First-principles data

With r2SCAN meta-GGA, we obtain for InGaSbAs (Cm) a calculated E_gap of 0.00 eV.
Calculations on antiperovskite InSc3N ((001) in-plane biaxial strain of -1%) with DFT (PBE) yield a mass per unit volume of 4.975 g/cm^3, a mean nearest-neighbour distance of 2.403 Å, a minimum distance from Sc to its nearest neighbors of 2.213 Å, a distance from scandium to the furthest atom in its first coordination sphere of 2.247 Å and an out-of-plane strain normal to (001) of 0.508 %.